| Formula | System | Method | Remark | Passivation reaction energy (negative if exothermic) exchanging atoms with Cl2 molecules and O2 molecules (Fermi level at mid-gap of monolayer WSe2) [eV] |
|---|---|---|---|---|
| chlorine at the site of an oxygen dangling bond backed by one Al near the a-Al2O3/ML WSe2 interface | 1.2 Å from interface 2 on the amorphous Al2O3 side | HISS | one site in one model; the defect moves or rebonds away from this site; includes a wider rearrangement of the stack; not checked against measurements | 1.30 |